Simulation summary

- W3Te2Se4 (P-6m2), N on Te's site: r²SCAN+rVV10 with HSE06 band edges transition level above valence band (0/-1) 0.71 eV, transition level below conduction band (0/-1) 0.38 eV
- α-germanium(II) telluride, nitrogen-on-tellurium substitution: hybrid DFT (HSE06) transition level above valence band (0/-1) 0.00 eV, transition level below conduction band (0/-1) 0.73 eV
- 2H-tungsten(IV) selenide, platinum-on-tungsten substitution: r²SCAN+rVV10 with HSE06 band edges transition level above valence band (+1/0) 0.22 eV, transition level below conduction band (+1/0) 1.28 eV, transition level above valence band (0/-1) 0.80 eV, transition level below conduction band (0/-1) 0.70 eV, transition level above valence band (-1/-2) 1.38 eV, transition level below conduction band (-1/-2) 0.12 eV
- GaInO₃ (R3̄), native gallium interstitial: DD-RSH-CAM (remark: further charges may be stable) transition level above valence band (+3/+2) 4.34 eV, transition level below conduction band (+3/+2) 0.15 eV, transition level above valence band (+2/+1) 4.42 eV, transition level below conduction band (+2/+1) 0.07 eV, transition level above valence band (+1/0) 4.47 eV, transition level below conduction band (+1/0) 0.02 eV
- BaMo₄O₁₆P₂ (I4̄2m), yttrium-on-barium substitution: hybrid DFT (HSE06) (remark: further charges may be stable) transition level above valence band (+1/0) 2.08 eV, transition level below conduction band (+1/0) 1.13 eV, transition level above valence band (0/-1) 2.85 eV, transition level below conduction band (0/-1) 0.36 eV
- ReO3-type aluminium trifluoride, fluorine monovacancy: r²SCAN with HSE06 band edges (remark: The perfect crystal gains by a distortion that a defect or a carrier set off in another calculation, so it is probably unstable at 0 K, and these numbers are for the undistorted form) transition level above valence band (+1/0) 6.98 eV, transition level below conduction band (+1/0) 3.13 eV, transition level above valence band (0/-1) 7.70 eV, transition level below conduction band (0/-1) 2.41 eV
- hexagonal lanthanum sesquioxide, silicon-zirconium pair (Si_La–Zr_La): DFT (r2SCAN) (remark: the host may rearrange around Si_La–Zr_La(0); the host may rearrange around Si_La–Zr_La(-2)) transition level above valence band (0/-2) 4.06 eV
- P₄ON₆ (Pnnm), antisite nitrogen on the oxygen sublattice: r²SCAN with HSE06 band edges transition level above valence band (+1/0) 0.37 eV, transition level below conduction band (+1/0) 5.65 eV, transition level above valence band (0/-1) 1.54 eV, transition level below conduction band (0/-1) 4.48 eV
- aluminium nitride (AlN) (P4₂/mnm), native nitrogen interstitial: hybrid DFT (HSE06) transition level above valence band (-1/-3) 4.72 eV, transition level below conduction band (-1/-3) 0.49 eV
- InCdAgS₃ (Cm), manganese-on-indium substitution: r²SCAN+rVV10 with HSE06 band edges transition level above valence band (0/-1) 0.39 eV, transition level below conduction band (0/-1) 0.86 eV
- Ca₄Si₂O₇F₂ (P2₁/c), silicon monovacancy, reduced coordinates (0.23, 0.19, 0.63), position 4e: hybrid DFT (HSE06) transition level above valence band (0/-2) 3.38 eV, transition level below conduction band (0/-2) 3.07 eV, transition level above valence band (-2/-4) 4.58 eV, transition level below conduction band (-2/-4) 1.87 eV
- RbCs₂Ge₂Br₇ (C2/m), rubidium monovacancy: DD-RSH-CAM transition level above valence band (0/-1) 0.00 eV, transition level below conduction band (0/-1) 2.35 eV